Within r²SCAN, Sc₂GaN₃ (Immm, No. 71) is found to have a calculated band gap of 1.3 eV.
CdZnGe₂O₆ (R3, No. 146) was studied in revPBE, where its calculated band gap equals 1.5 eV.
Within PBE, InGa6AlN8 (P-42m) (+1.2% biaxial strain in the (001) plane) is found to have a calculated band gap of 1.3 eV.
Within PBE, CuMnO₂ (P1̄, No. 2) (at 4.5 gigapascals) is found to have a calculated band gap of 0.7 eV.
TaNbO5 (Cmcm) was studied in rSCAN, where its calculated band gap equals 1.7 eV.
In₄Al₄P₄Sb₃As (R3m, No. 160) was studied in HSE06@PBE, where its calculated band gap equals 0.8 eV.
Within mBJ, Y2HfGeO7 (Cm) is found to have a calculated band gap of 6.7 eV.
Within PW91, InAlO₃ (R3c, No. 161) is found to have a calculated band gap of 2.5 eV.